DFT results

formula & space group & system & theory & remark & result \\
\hline
α-quartz silicon dioxide & - & Mg_Si-Li_i complex, charge +1, spin 1, about C2 symmetry, nucleus: Mg with 4 O at 1.87 to 1.96 Å and 1 Li at 2.58 Å, part of the defect, 1.96 Å from the atom with the most spin & PBEsol on HSE06 geometries & the ground state is unsure & C_Q(²⁵Mg) 4.86 MHz; Voronoi atomic spin population ρ -0.005 electrons \\
4H-silicon carbide & P63mc & Al_Si-Mg_Si complex, 4H polytype, charge 0, spin 3/2, on the hexagonal site of Si and the quasi-cubic site of Si, about Cs symmetry, nucleus: Mg with 4 C at 2.10 to 2.13 Å, part of the defect, 2.1 Å from the atom with the most spin & HSE06 & - & C_Q(²⁵Mg) 2.05 MHz; quadrupolar asymmetry parameter η_Q 0.50; Voronoi atomic spin population ρ 0.159 electrons; net s-electron spin within the atom's projector augmented-wave sphere -0.011 electrons; atomic p spin population ρ_p (PAW sphere) 0.060 electrons; d-orbital spin population in the atom's PAW sphere 0.021 electrons \\
rock-salt magnesia & - & Mn_Mg center, charge +2, spin 3/2, about Oh symmetry, nucleus: Mg with 6 O at 2.06 to 2.13 Å, 3.0 Å from the atom with the most spin, mean of 12 alike & DD-PBE0 on HSE06 geometries & - & C_Q(²⁵Mg) -2.03 MHz; Voronoi atomic spin population ρ 0.002 electrons \\
diamond cubic Si & Fd-3m & interstitial Mg, charge +1, spin 1/2, about Td symmetry, nucleus: Mg with 10 Si at 2.50 to 2.78 Å, part of the defect and with the most spin & HSE06 & probably depends on the cell's size; sensitive to the k-mesh & C_Q(²⁵Mg) 0.00 MHz; Voronoi atomic spin population ρ 0.100 electrons; net s-electron spin within the atom's projector augmented-wave sphere 0.040 electrons; atomic p spin population ρ_p (PAW sphere) 0.002 electrons \\
monoclinic hafnia & - & Mg_Hf-W_Hf complex, charge +1, spin 1/2, about C1 symmetry, nucleus: Mg with 7 O at 2.01 to 2.41 Å, part of the defect, 2.16 Å from the atom with the most spin & r2SCAN on HSE06 geometries & this charge is never the stable one & C_Q(²⁵Mg) 4.58 MHz; Voronoi atomic spin population ρ -0.004 electrons \\
hexagonal boron nitride & - & Mg_B-V_N complex, at the measured lattice, charge +1, spin 1/2, about Cs symmetry, nucleus: Mg with 3 N at 1.98 to 2.19 Å, part of the defect, 1.98 Å from the atom with the most spin & PBEsol on HSE06 geometries & - & C_Q(²⁵Mg) -7.79 MHz; Voronoi atomic spin population ρ 0.008 electrons \\
alpha-aluminum oxide & R-3c & C_Al-Mg_Al complex, charge +2, spin 1, about C1 symmetry, nucleus: Mg with 6 O at 1.94 to 2.25 Å, part of the defect, 1.97 Å from the atom with the most spin & HSE06 & the sign means little, as η is near 1 & C_Q(²⁵Mg) 6.23 MHz; quadrupolar asymmetry parameter η_Q 0.91 \\
w-aluminum nitride & - & Mg_Al-Zr_Al complex, charge -1, spin 1/2, about Cs symmetry, nucleus: Mg with 4 N at 2.00 to 2.07 Å, part of the defect, 2.94 Å from the atom with the most spin & PBEsol on HSE06 geometries & - & C_Q(²⁵Mg) 7.43 MHz; Voronoi atomic spin population ρ 0.023 electrons \\